{"compound": "K₃LaCe₂Se₆", "space_group": "C2/m, No. 12", "method": "r2SCAN+rVV10 shifted to the HSE06 gap", "refractive index n for 589 nm light polarised normal to (001)": 2.05, "refractive index na at 589 nm": 2.17, "nb(589 nm)": 2.17}
{"compound": "Li₃Mg₅PbBi₃", "space_group": "R3m, No. 160", "method": "r2SCAN shifted to the HSE06 gap + spin-orbit coupling", "index of refraction at 589 nm for light polarized perpendicular to the c-axis": 3.91, "refractive index at 589 nm for light polarized along c": 3.92}
{"compound": "Na₃LiCrSbO₆", "space_group": "C2, No. 5", "method": "r2SCAN+U shifted to the HSE06 gap", "refractive index n for 589 nm light polarised normal to (001)": 1.78, "RI at 589 nm (vibration direction 5° from b)": 1.87, "refractive index for 589 nm light polarised at an angle of 5° to the a-axis": 1.88}
{"compound": "YSiBO₅", "space_group": "P3₁, No. 144", "method": "r2SCAN shifted to the HSE06 gap", "index of refraction at 589 nm for light polarized perpendicular to the c-axis": 1.75, "refractive index at 589 nm for light polarized along c": 1.77}